Computed values

At the r2SCAN+D3(BJ)-ATM level, a (100) slab of BaZrO3 (No. 140) (11.9 Å film) shows an EA of 2.14 eV.
According to LDA+SOC, NbW2ReS8 (No. 25) has a N(E) within ~0.4 eV of E_F of 0.369 states/eV per atom.
At the revPBE level, a (110) slab of Lu2Si2O7 (No. 12) (10.6 Å film) shows an EA of 1.94 eV.
At the HSE06@PBE level, a neutral Zr_i center in HfZrN2F2 (No. 115) (24-atom cell) shows a theoretical maximum bandgap in the neighbourhood of the Fermi energy of 2.536 eV and a theoretical energy separation between the highest filled and lowest empty states of 1.816 eV.